First-principles data

compound	case	method	remark	result
hydrogenated amorphous silicon carbide (SiC:H) with 42% H (modelled as Si40C44H60)	reaction Si-CH3 + CH3OH → Si-OCH3 + CH4 of one molecule with one Si-CH3 bond, at one 1.87 Å bond picked for a low transition state, with the attacked Si bonded to 1 H and 3 C, and the leaving C to 3 H and 1 Si at angles of 107°, 112° and 114° to the bond	r²SCAN+rVV10	the glass is a bond-switching model	computed Eg (Γ point, unreacted cell without the molecule) 2.92 eV; computed band gap Eg of the simulation cell (Γ point, pre-reactive complex) 2.92 eV; computed Γ-point band gap of the cell at the transition state 2.89 eV; computed band gap Eg of the simulation cell (Γ point, product) 2.93 eV
borophosphosilicate glass with three B and two P to 14 Si (modelled as Si28B6P4O75)	reaction P=O + H2 → P(H)-OH of one molecule with one P=O bond, at one 1.46 Å bond picked for a low transition state, with the attacked P bonded to O at 1.46, O at 1.55, O at 1.57 and O at 1.57 Å, and the double bond's O to 1 P	PBE0-D3(BJ) on r²SCAN+rVV10 geometries	the glass is a bond-switching model	computed Eg (Γ point, unreacted cell without the molecule) 7.81 eV; computed band gap Eg of the simulation cell (Γ point, pre-reactive complex) 7.84 eV; computed band gap Eg of the simulation cell (Γ point, product) 7.80 eV
amorphous SiOCN with 11% H (modelled as Si40O40N18C10H14)	reaction Si-O + HBr → Si-Br + H-O of one molecule with one Si-O bond, at one 1.62 Å bond picked as typical, with the attacked Si bonded to 3 O and 1 N, and the leaving O to 2 Si at an angle of 120° to the bond	PBE0-D3(BJ) on r²SCAN+rVV10 geometries	the glass is a bond-switching model; the highest of 2 saddles; the attacked bond doesn't fully break; the search may have missed a lower form	computed Γ-point band gap of the cell at the transition state 6.55 eV
amorphous Al3O3N	reaction Al-O + HBr → Al-Br + H-O of one molecule with one Al-O bond, at one 1.79 Å bond picked as typical, with the attacked Al bonded to 2 O and 2 N, and the leaving O to 3 Al at angles of 119° and 139° to the bond	r²SCAN+rVV10	a learned potential made the glass; the molecule falls apart with no barrier	computed band gap Eg of the simulation cell (Γ point, product) 3.60 eV
non-crystalline ZrSiO4	reaction Si-O + NH3 → Si-NH2 + H-O of one molecule with one Si-O bond, for one 1.67 Å Si–O bond chosen for a low-energy transition state, attacked Si bonded to 4 O, leaving O bonded to 1 Si and 2 Zr at 98° and 105° to that bond	PBE0-D3(BJ) on r²SCAN+rVV10 geometries	a learned potential made the glass; a higher saddle may lie on the way	computed Γ-point band gap of the cell at the transition state 6.08 eV
non-crystalline GeO2	reaction Ge-O + HCl → Ge-Cl + H-O of one molecule with one Ge-O bond, scission of a representative 1.75 Å bond, with 4 O around the attacked germanium and 2 Ge subtending 126° at the leaving oxygen	r²SCAN+rVV10	a learned potential made the glass; the highest of 2 saddles	computed Γ-point band gap of the cell at the transition state 2.85 eV
non-crystalline CaMgSi2O6	reaction Si-O + HF → Si-F + H-O of one molecule with one Si-O bond, for one 1.62 Å Si–O bond chosen for a low-energy transition state, attacked Si bonded to 4 O, leaving O bonded to 1 Si and 2 Mg at 110° and 120° to that bond	PBE0-D3(BJ) on r²SCAN+rVV10 geometries	a learned potential made the glass; the highest of 2 saddles; the attacked bond doesn't fully break	computed Γ-point band gap of the cell at the transition state 6.57 eV
a-SiO2 with OH:Si = 1:6 (Si36O75H6 cell)	reaction Si-O + CH3OH → Si-OCH3 + H-O of one molecule with one Si-O bond, scission of a representative 1.62 Å bond, with 4 O around the attacked silicon and 2 Si subtending 128° at the leaving oxygen	PBE0-D3(BJ) on r²SCAN+rVV10 geometries	the glass is a bond-switching model; the highest of 2 saddles; a higher saddle may lie on the way	computed Γ-point band gap of the cell at the transition state 7.16 eV
non-crystalline Hf2Si2O5N2	reaction Si-O + HCl → Si-Cl + H-O of one molecule with one Si-O bond, one bond chosen as representative, 1.67 Å long, coordination 2 O + 2 N at the attacked Si and 2 Si at the leaving O, angle at that O 129°	PBE0-D3(BJ) on r²SCAN+rVV10 geometries	a learned potential made the glass	computed Eg (Γ point, unreacted cell without the molecule) 4.85 eV; computed band gap Eg of the simulation cell (Γ point, pre-reactive complex) 4.82 eV; computed band gap Eg of the simulation cell (Γ point, product) 4.77 eV
sp²-bonded amorphous phase of BN	reaction B-N + HBr → B-Br + H-N of one molecule with one B-N bond, for one representative 1.48 Å B–N bond, attacked B coordinated by 3 N, leaving N by 3 B, at 105° and 108° to the breaking bond	PBE0-D3(BJ) on r²SCAN+rVV10 geometries	the glass is a bond-switching model	computed Eg (Γ point, unreacted cell without the molecule) 4.25 eV; computed band gap Eg of the simulation cell (Γ point, pre-reactive complex) 4.20 eV; computed band gap Eg of the simulation cell (Γ point, product) 4.35 eV
non-crystalline Ta2O5	reaction Ta-O + H2S → Ta-SH + H-O of one molecule with one Ta-O bond, at one Ta–O–Ta linkage of 133°, 1.94 Å breaking bond selected for a low-energy final state, target Ta bonded to 6 O, leaving O to 2 Ta	PBE0-D3(BJ) on r²SCAN+rVV10 geometries	a learned potential made the glass	computed Eg (Γ point, unreacted cell without the molecule) 5.48 eV; computed band gap Eg of the simulation cell (Γ point, pre-reactive complex) 5.22 eV
amorphous InGaZnO4	reaction Zn-O + HCl → Zn-Cl + H-O of one molecule with one Zn-O bond, at one 2.01 Å bond picked as typical, with the attacked Zn bonded to 4 O, and the leaving O to 2 Zn and 2 In at angles of 107°, 118° and 127° to the bond	PBE0-D3(BJ) on r²SCAN+rVV10 geometries	a learned potential made the glass	computed Eg (Γ point, unreacted cell without the molecule) 3.42 eV
non-crystalline SrTiO3	reaction Ti-O + HCl → Ti-Cl + H-O of one molecule with one Ti-O bond, at a single typical bond 2.12 Å long, where the attacked titanium has 5 Ti–O bonds and the leaving oxygen has 2 O–Ti and 2 O–Sr bonds, the reacting one at 97°, 100° and 134° to the others	PBE0-D3(BJ) on r²SCAN+rVV10 geometries	a learned potential made the glass	computed Eg (Γ point, unreacted cell without the molecule) 5.50 eV
non-crystalline SnO2	reaction Sn-O + HBr → Sn-Br + H-O of one molecule with one Sn-O bond, for one representative 2.17 Å Sn–O bond, attacked Sn coordinated by 6 O, leaving O by 3 Sn, at 101° and 106° to the breaking bond	PBE0-D3(BJ) on r²SCAN+rVV10 geometries	a learned potential made the glass; the molecule falls apart with no barrier	computed band gap Eg of the simulation cell (Γ point, product) 2.84 eV
densified amorphous SiO2	reaction Si-O + H2 → Si-H + H-O of one molecule with one Si-O bond, at one 1.65 Å bond picked for a low product, with the attacked Si bonded to 4 O, and the leaving O to 2 Si at an angle of 124° to the bond	PBE0-D3(BJ) on r²SCAN+rVV10 geometries	the glass is a bond-switching model	computed Eg (Γ point, unreacted cell without the molecule) 8.19 eV; computed band gap Eg of the simulation cell (Γ point, pre-reactive complex) 8.24 eV; computed Γ-point band gap of the cell at the transition state 7.73 eV; computed band gap Eg of the simulation cell (Γ point, product) 7.91 eV
non-crystalline GeSe	reaction Ge-Se + HF → Ge-F + H-Se of one molecule with one Ge-Se bond, single 2.37 Å Ge-Se bond singled out for a low TS, attacked Ge center bearing 2 Se and 2 Ge, outgoing Se attached to 2 Ge with its other bond 113° from the one that breaks	PBE0-D3(BJ) on r²SCAN+rVV10 geometries	a learned potential made the glass	computed Eg (Γ point, unreacted cell without the molecule) 1.99 eV; computed band gap Eg of the simulation cell (Γ point, pre-reactive complex) 2.00 eV